substitutional Zn on an In site with added H near the amorphous HfO2/amorphous In2O3 interface, 3.1 Å into the a-In2O3 from interface 1; r2SCAN (remark: one site in one model; includes a wider rearrangement of the stack; not checked against measurements); binding energy (positive if bound) relative to interstitial H 4.9 Å into the amorphous In2O3, Fermi level at the VBM of amorphous In2O3: 0.07 eV